formula & system & method & remark & isotropic part of the 29Si hyperfine tensor at the atom with the largest spin, charge state +1 [MHz] \\
\hline
an O vacancy near the interface of SiO2 on the polar faces of GaN & 2.5 Å into the amorphous SiO2 from interface 1, the Ga face, (0001), of GaN against SiO2, at a site bonded to 2 Si & HSE06 & one site in one model; this method missed its lab check & -293.4 \\
V_O close to the interface in SiO2/Si(001) model 2 & 5.2 Å into the amorphous SiO2 from interface 1, at a site bonded to 2 Si & HSE06 & one site in one model; this method missed its lab check & -984.4 \\